Al3Sb2As in No. 119 was studied in GGA-PBE, where its E_form equals -0.24 eV atom⁻¹.

Within SevenNet-0+D3(BJ) (machine-learned potential), Ba2ZrTiO6 in No. 99 is found to have an E_form of -3.29 eV atom⁻¹.

GaVO2Se2 in No. 187 was studied in PBE+D3(BJ), where its E_form equals -0.95 eV atom⁻¹.

Within LDA, MgCd2HgTe4 in No. 8 (remark: doubtful: it includes the strain energy of another functional's geometry) is found to have an E_form of -0.39 eV atom⁻¹.

PbSiGe2 in No. 156 was studied in GGA-PBEsol (remark: doubtful: it includes the strain energy of another functional's geometry), where its E_form equals 0.25 eV atom⁻¹.

PdPtNi2 in No. 166 was studied in PET-OMat-S (machine-learned potential), where its E_form equals 0.00 eV atom⁻¹.

Within SevenNet-0 (machine-learned potential), GeScSbSe2Te2 in No. 119 is found to have an E_form of -0.54 eV atom⁻¹.

Within r²SCAN, GePbCSn in No. 25 (remark: doubtful: it relaxed to a cell whose proportions differ from the given one's by over 8%) is found to have an E_form of 0.78 eV atom⁻¹.